Computed values

## TlAgHgTe2 (C2/m)
r2SCAN+rVV10 results
Tl-site field-gradient asymmetry parameter: 0.82
main component Vzz of the EFG tensor at Hg: 51.0 ×10²¹ V/m²
Hg-site field-gradient asymmetry parameter: 0.16

## CrPd4Au (C2/m)
r²SCAN results
Cr-site field-gradient asymmetry parameter: 0.42
main component Vzz of the EFG tensor at Au: 7.32 ×10²¹ V/m²
Au-site field-gradient asymmetry parameter: 0.40

## Ca2AuGe2Si (Fmmm)
r²SCAN results
Si-site field-gradient asymmetry parameter: 0.14

## SrY3Ir (P2_1/m)
r²SCAN results
Sr-site field-gradient asymmetry parameter: 0.08
main component Vzz of the EFG tensor at Ir: -24.6 ×10²¹ V/m²
Ir-site field-gradient asymmetry parameter: 0.39

## Fe2Pd4Pt3 (C2/m)
r²SCAN results
Fe-site field-gradient asymmetry parameter: 0.58

## Ba2Pd6AuP (C2/m)
r²SCAN results
Ba-site field-gradient asymmetry parameter: 0.27
main component Vzz of the EFG tensor at Au: -48.0 ×10²¹ V/m²
Au-site field-gradient asymmetry parameter: 0.22

## FePt6In (P4/mmm)
r²SCAN results
Fe-site field-gradient asymmetry parameter: 0.18

## WCrNiIr (Pmmm)
r²SCAN results
W-site field-gradient asymmetry parameter: 0.59

## K2MnS3 (Cmcm)
r2SCAN+rVV10 results
Mn-site field-gradient asymmetry parameter: 0.08

## YAuGa (C2/m)
r²SCAN results
Y-site field-gradient asymmetry parameter: 0.24
main component Vzz of the EFG tensor at Au: 23.2 ×10²¹ V/m²
Au-site field-gradient asymmetry parameter: 0.09
magnitude of e²qQ/h at the Au site: 306 MHz
max. NQR freq. (Au): 153 MHz

## Pd4Pt4Sb (I4/mmm)
r²SCAN results
Pd-site field-gradient asymmetry parameter: 0.29
main component Vzz of the EFG tensor at Pt: 6.85 ×10²¹ V/m²
Pt-site field-gradient asymmetry parameter: 0.14

## LaIrIn (C2/m)
r²SCAN results
La-site field-gradient asymmetry parameter: 0.58
main component Vzz of the EFG tensor at Ir: 47.4 ×10²¹ V/m²
Ir-site field-gradient asymmetry parameter: 0.53

## BaSbI (Cmcm), Sb-121 Mossbauer data
r2SCAN+rVV10 results
Sb-site field-gradient asymmetry parameter: 0.03

## Sr2Pt4AuAs3 (P-4m2)
r²SCAN results
Sr-site field-gradient asymmetry parameter: 0.18
main component Vzz of the EFG tensor at Au: 6.99 ×10²¹ V/m²
Au-site field-gradient asymmetry parameter: 0.00

## Ru2AuAl3 (Cmmm)
r²SCAN results
Ru-site field-gradient asymmetry parameter: 0.14
main component Vzz of the EFG tensor at Au: 29.8 ×10²¹ V/m²
Au-site field-gradient asymmetry parameter: 0.17

## CaIrGeSi2 (I4mm)
r²SCAN results
Si-site field-gradient asymmetry parameter: 0.13

## Y2RhPtAl4 (Amm2)
r²SCAN results
Rh-site field-gradient asymmetry parameter: 0.70
main component Vzz of the EFG tensor at Pt: 12.3 ×10²¹ V/m²
Pt-site field-gradient asymmetry parameter: 0.55

## ScCoIrSi2 (I-4m2)
r²SCAN results
Si-site field-gradient asymmetry parameter: 0.64

## TlGaSnSe3 (Cmcm)
r2SCAN+rVV10 results
Tl-site field-gradient asymmetry parameter: 0.49

## LaPt4Al (Cmmm)
r²SCAN results
La-site field-gradient asymmetry parameter: 0.15

## Ca2Ag2IrO6 (C2/m)
r²SCAN results
Ag-site field-gradient asymmetry parameter: 0.14

## Ca8AgZn2 (C2/m)
r²SCAN results
Ag-site field-gradient asymmetry parameter: 0.59

## RhPtGe2 (Pmn2_1)
r²SCAN results
Rh-site field-gradient asymmetry parameter: 0.63
main component Vzz of the EFG tensor at Pt: 13.9 ×10²¹ V/m²
Pt-site field-gradient asymmetry parameter: 0.34

## LaNiAu2 (Cmcm)
r²SCAN results
La-site field-gradient asymmetry parameter: 0.29